CuZnNiF6 (P42nm); r2SCAN+U; hole effective mass along [001] 47 m₀
Y2Ni4ZnAs3 (P-4m2); r²SCAN; computed bandgap 0.0 eV
A15 Ta3Pt; r²SCAN; G-modulus 109 GPa; modulus of elasticity 284 GPa; Poisson's ratio ν 0.30; mass per unit volume 17.8 g/cm^3; bulk modulus of elasticity 240 GPa; universal anisotropy 0.66
TiP4 (No. 15); r²SCAN; average atomic basin volume of titanium from Bader analysis 10.3 Å^3; average atomic basin volume of phosphorus from Bader analysis 19.1 Å^3
Hf5Ga2Sb (No. 140); r²SCAN; interband ε2 at 0.5 eV 74; interband ε2 at 0.75 eV 38; interband ε2 at 1 eV 28; interband ε2 at 1.25 eV 18; interband ε2 at 1.5 eV 15; interband ε2 at 2 eV 15
Tl2ZrI8 (No. 12); r2SCAN+rVV10; V/N 43 Å³ per atom
BaLaMg2 (Pmm2); r²SCAN; unscreened free-carrier plasma energy ħω_p 2.75 eV; minimum unscreened plasma energy over polarizations 2.59 eV; lowest plasmon excitation energy 9.48 eV; localised surface plasmon Q factor (−ε1/ε2) for 633 nm light 0.42; solar-weighted absorptance of an optically thick sample 41 %; visible light transmittance of a 10 nm film 36 %
Li4In3RhO8 (No. 166); r²SCAN; energy offset between the first and second valence bands 0.02 eV
Rb3NaPa2Te6 (No. 12); r2SCAN+rVV10; occupied Te 5s band center relative to the valence band maximum -10.58 eV; tellurium 5p occupation number per atom 4.7; occupied Te 5p band center relative to the valence band maximum -2.20 eV
Li2Ca(CO3)2 (R-3); r2SCAN+rVV10 shifted to the HSE06 gap; refractive index perpendicular to the c axis at 589 nm 1.67; RI at 589 nm (along c) 1.51
ordered GaSb0.5P0.5 (No. 122); r²SCAN; absolute value of eQV_zz/h at the antimony nucleus 16.4 MHz; frequency of the uppermost Sb NQR line 4.91 MHz; principal component of the electric field gradient at the phosphorus site 0.61 ×10²¹ V/m²; asymmetry parameter of the electric field gradient at P 0.00
SrLa2Se3 (No. 164); r2SCAN+rVV10; avg. Bader charge (Sr) 1.46 e; avg. Bader charge (La) 1.56 e; avg. Bader charge (Se) -1.53 e
Cs2LaCeSe4 (No. 164); r2SCAN+rVV10; absolute value of eQV_zz/h at the lanthanum nucleus 20.4 MHz; frequency of the uppermost La NQR line 4.37 MHz
ordered TiIn0.5Al0.5 (No. 123); r²SCAN; shortest Ti–Al bond length 2.81 angstrom; NN In–In separation 2.90 angstrom
Na2LiB5P2O14 (No. 11); r²SCAN; electron effective mass me* along the b direction 0.56 m₀; me* at 2° from [10−1] 0.72 m₀; me* along [101] 0.74 m₀
TlHgAsS3 (No. 64); r2SCAN+rVV10; bulk modulus K 28 GPa